{"formula": "F on O's site in amorphous InGaZnO4", "case": "at an O site originally bonded to Ga at 1.89 Å, Zn at 2.07 Å, In at 2.13 Å, Zn at 2.15 Å", "xc": "r²SCAN", "remark": "a learned potential made the glass; not checked against measurements; one site in one model; in a larger cell the conduction band may take its electrons; includes a lasting rearrangement of the glass", "charge-state transition level (+1/-1) under the CBM [eV]": -0.79}